Calculated properties

Within DFT-PBEsol, BaCu₂In [R3̄m, no. 166] is found to have a c13 of 19.70 GPa, a c33 of 65.46 GPa, a c44 of 11.04 GPa, a Drude plasma energy ħω_p averaged over directions of 4.915 eV, an ab-plane unscreened plasma frequency of 5.720 eV and a directionally averaged resistivity–mean free path product of 14.53 10⁻¹⁶ Ω m². Within HISS, CaInSnH [P3m1, no. 156] is found to have a c13 of 16.51 GPa, a c33 of 52.26 GPa, a c44 of 20.10 GPa, a Hill-averaged Poisson ratio of 0.253, a longitudinal wave speed cL in a polycrystal of 3.865 km s⁻¹ and a transverse elastic wave velocity in the polycrystal of 2.223 km s⁻¹. Within DFT-r2SCAN, AuNiS₂ [R3̄m, no. 166] is found to have a c13 of 75.87 GPa, a c33 of 344.7 GPa, a c44 of 15.08 GPa, a Hill-averaged Poisson ratio of 0.359, a longitudinal wave speed cL in a polycrystal of 4.330 km s⁻¹ and a transverse elastic wave velocity in the polycrystal of 2.032 km s⁻¹. LiAg₄Cl₅ [I4/m, no. 87] was studied in DFT-PBEsol, where its c13 equals 41.21 GPa, its c33 equals 73.64 GPa, its c44 equals 6.58 GPa, its Hill-averaged Poisson ratio equals 0.414, its longitudinal wave speed cL in a polycrystal equals 3.480 km s⁻¹ and its transverse elastic wave velocity in the polycrystal equals 1.332 km s⁻¹. Within DFT-PBEsol, ScAgCr₂O₈ [I4̄m2, no. 119] is found to have a c13 of 89.61 GPa, a c33 of 218.6 GPa, a c44 of 21.23 GPa, a Hill-averaged Poisson ratio of 0.378, a longitudinal wave speed cL in a polycrystal of 5.880 km s⁻¹ and a transverse elastic wave velocity in the polycrystal of 2.604 km s⁻¹. AlB4P4Sb [I-4] was studied in DFT-r2SCAN, where its c13 equals 77.39 GPa, its c33 equals 253.8 GPa, its c44 equals 133.9 GPa, its Hill-averaged Poisson ratio equals 0.172, its HV (empirical estimate) equals 16.98 GPa and its longitudinal wave speed cL in a polycrystal equals 8.822 km s⁻¹. Within DFT-r2SCAN, Ca₂MgS₃ [P3̄m1, no. 164] is found to have a c13 of 39.47 GPa, a c33 of 124.2 GPa, a c44 of 47.94 GPa, a Hill-averaged Poisson ratio of 0.233, a longitudinal wave speed cL in a polycrystal of 6.908 km s⁻¹ and a transverse elastic wave velocity in the polycrystal of 4.076 km s⁻¹. Sc₂SbTe [P4/mmm, no. 123] was studied in DFT-PBEsol, where its c13 equals 18.79 GPa, its c33 equals 181.3 GPa, its c44 equals 24.89 GPa, its Drude plasma energy ħω_p averaged over directions equals 4.168 eV, its ab-plane unscreened plasma frequency equals 4.147 eV and its Drude ħω_p (c-axis component) equals 4.212 eV. Within DFT-PBEsol, Li₆NCl₃ [P3̄m1, no. 164] is found to have a c13 of 16.97 GPa, a c33 of 71.94 GPa, a c44 of 24.81 GPa, a Hill-averaged Poisson ratio of 0.212, a longitudinal wave speed cL in a polycrystal of 6.251 km s⁻¹ and a transverse elastic wave velocity in the polycrystal of 3.777 km s⁻¹. La2InGa [P4/mmm] was studied in DFT-HSE06, where its c13 equals 43.83 GPa, its c33 equals 73.03 GPa, its c44 equals 42.95 GPa, its Hill-averaged Poisson ratio equals 0.276, its longitudinal wave speed cL in a polycrystal equals 3.695 km s⁻¹ and its transverse elastic wave velocity in the polycrystal equals 2.055 km s⁻¹. Within DFT-PBEsol, InGa2Al3P6 [P3m1] is found to have a c13 of 41.12 GPa, a c33 of 172.6 GPa, a c44 of 35.08 GPa, a Hill-averaged Poisson ratio of 0.274, a HV (empirical estimate) of 6.578 GPa and a longitudinal wave speed cL in a polycrystal of 6.404 km s⁻¹. Within DFT-PBEsol, HfZr2Ni [P4/mmm] is found to have a c13 of 98.57 GPa, a c33 of 159.6 GPa, a c44 of 61.28 GPa, a Hill-averaged Poisson ratio of 0.320, a longitudinal wave speed cL in a polycrystal of 4.540 km s⁻¹ and a transverse elastic wave velocity in the polycrystal of 2.335 km s⁻¹. Within DFT-HSE06, RbAcS₂ [P6₃/mmc, no. 194] is found to have a c13 of 18.09 GPa, a c33 of 53.92 GPa, a c44 of 15.02 GPa, a Hill-averaged Poisson ratio of 0.266, a longitudinal wave speed cL in a polycrystal of 3.598 km s⁻¹ and a transverse elastic wave velocity in the polycrystal of 2.032 km s⁻¹. Within DFT-PBEsol, BaHfN2 [I-42d] is found to have a c13 of 75.62 GPa, a c33 of 80.81 GPa, a c44 of 39.33 GPa, a Hill-averaged Poisson ratio of 0.346, a longitudinal wave speed cL in a polycrystal of 4.137 km s⁻¹ and a transverse elastic wave velocity in the polycrystal of 2.007 km s⁻¹. Ca₂CdTe₃ [P3̄m1, no. 164] was studied in DFT-PBEsol, where its c13 equals 31.71 GPa, its c33 equals 70.51 GPa, its c44 equals 23.87 GPa, its Hill-averaged Poisson ratio equals 0.290, its longitudinal wave speed cL in a polycrystal equals 3.727 km s⁻¹ and its transverse elastic wave velocity in the polycrystal equals 2.026 km s⁻¹. Hf₂BTe [R3̄m, no. 166] was studied in DFT-PBEsol, where its c13 equals 79.39 GPa, its c33 equals 242.3 GPa, its c44 equals 92.72 GPa, its Drude plasma energy ħω_p averaged over directions equals 4.217 eV, its ab-plane unscreened plasma frequency equals 5.008 eV and its Drude ħω_p (c-axis component) equals 1.785 eV. Within DFT-PBEsol, BeCd₃S₂Se₂ [R3m, no. 160] is found to have a c13 of 44.10 GPa, a c33 of 117.3 GPa, a c44 of 16.04 GPa, a Hill-averaged Poisson ratio of 0.358, a longitudinal wave speed cL in a polycrystal of 4.120 km s⁻¹ and a transverse elastic wave velocity in the polycrystal of 1.937 km s⁻¹. MgInP [P3m1] was studied in DFT-PBEsol, where its c13 equals 24.28 GPa, its c33 equals 75.01 GPa, its c44 equals 20.10 GPa, its Hill-averaged Poisson ratio equals 0.286, its longitudinal wave speed cL in a polycrystal equals 4.320 km s⁻¹ and its transverse elastic wave velocity in the polycrystal equals 2.365 km s⁻¹. Be₄CdTe₅ [I4̄m2, no. 119] was studied in DFT-PBEsol, where its c13 equals 40.86 GPa, its c33 equals 91.22 GPa, its c44 equals 37.37 GPa, its Hill-averaged Poisson ratio equals 0.264, its longitudinal wave speed cL in a polycrystal equals 4.258 km s⁻¹ and its transverse elastic wave velocity in the polycrystal equals 2.412 km s⁻¹. MgCd₄Se₃Te₂ [R3m, no. 160] was studied in DFT-PBEsol, where its c13 equals 31.31 GPa, its c33 equals 71.82 GPa, its c44 equals 12.20 GPa, its Hill-averaged Poisson ratio equals 0.356, its longitudinal wave speed cL in a polycrystal equals 3.486 km s⁻¹ and its transverse elastic wave velocity in the polycrystal equals 1.648 km s⁻¹. Within DFT-HSE06, ZrAgAl [P6̄m2, no. 187] is found to have a c13 of 79.91 GPa, a c33 of 160.5 GPa, a c44 of 68.41 GPa, a Hill-averaged Poisson ratio of 0.264, a longitudinal wave speed cL in a polycrystal of 5.455 km s⁻¹ and a transverse elastic wave velocity in the polycrystal of 3.090 km s⁻¹. Within DFT-PBEsol, WVTiC₃ [P6̄, no. 174] is found to have a c13 of 159.1 GPa, a c33 of 744.3 GPa, a c44 of 94.74 GPa, a largest local magnetic moment (spin contribution) of 0.062 Bohr magnetons, a Hill-averaged Poisson ratio of 0.305 and a longitudinal wave speed cL in a polycrystal of 7.292 km s⁻¹. La₂PtSe [R3̄m, no. 166] was studied in DFT-HSE06, where its c13 equals 48.89 GPa, its c33 equals 120.0 GPa, its c44 equals 13.23 GPa, its Hill-averaged Poisson ratio equals 0.357, its longitudinal wave speed cL in a polycrystal equals 3.451 km s⁻¹ and its transverse elastic wave velocity in the polycrystal equals 1.629 km s⁻¹. Within PBEsol+U, LaLuCu₂O₂S₂ [P4mm, no. 99] is found to have a c13 of 62.22 GPa, a c33 of 122.6 GPa, a c44 of 8.92 GPa, a Hill-averaged Poisson ratio of 0.370, a longitudinal wave speed cL in a polycrystal of 4.244 km s⁻¹ and a transverse elastic wave velocity in the polycrystal of 1.930 km s⁻¹.